Simulation summary

DFT (LDA) run on HfZr3N4 (hafnium zirconium nitride) in Pmmm finished: average DOS within approximately ±0.2 eV of the Fermi level = 0.308 states/eV per atom
DFT (r2SCAN) run on RuPdNi2Ge2 in P4mm finished: average DOS within approximately ±0.2 eV of the Fermi level = 0.681 states/eV per atom, isotropically averaged Drude plasma energy = 2.532 eV, Drude plasma frequency for light polarized in the basal plane = 2.452 eV, c-axis unscreened plasma energy = 2.684 eV, orientationally averaged ρλ figure of merit = 20.98 10⁻¹⁶ Ω m², in-plane ρλ product = 21.70 10⁻¹⁶ Ω m²
TASK run on AgCu2SbTe4 in I-42m finished: average DOS within approximately ±0.2 eV of the Fermi level = 0.158 states/eV per atom
optPBE-vdW run on LaNiAl4Ge2 in R-3m finished: average DOS within approximately ±0.2 eV of the Fermi level = 0.223 states/eV per atom
DFT (r2SCAN) run on Nb3Rh2Pt in P4/mmm finished: average DOS within approximately ±0.2 eV of the Fermi level = 0.810 states/eV per atom, isotropically averaged Drude plasma energy = 6.721 eV, Drude plasma frequency for light polarized in the basal plane = 6.958 eV, orientationally averaged ρλ figure of merit = 6.634 10⁻¹⁶ Ω m², in-plane ρλ product = 6.233 10⁻¹⁶ Ω m², ρλ along the c-axis = 7.615 10⁻¹⁶ Ω m²
PBEsol+SOC run on CdRhF6 (cadmium rhodium fluoride) in R-3 finished: average DOS within approximately ±0.2 eV of the Fermi level = 0.778 states/eV per atom, largest single-site spin moment (m_max) = 0.621 Bohr magnetons, max. abs. orbital moment on a single atom = 0.220 Bohr magnetons
DFT (LDA) run on Y2RuSi (yttrium ruthenium silicide) in P4/mmm finished: average DOS within approximately ±0.2 eV of the Fermi level = 0.430 states/eV per atom, average Fermi velocity = 5.497 10⁵ m/s
DFT (r2SCAN) run on FeSb2 (iron antimonide) in I4/mcm, at the lattice parameters of FeBi2 finished: average DOS within approximately ±0.2 eV of the Fermi level = 0.564 states/eV per atom, spin polarisation in the vicinity of the Fermi level = -25.64 %, largest single-site spin moment (m_max) = 3.126 Bohr magnetons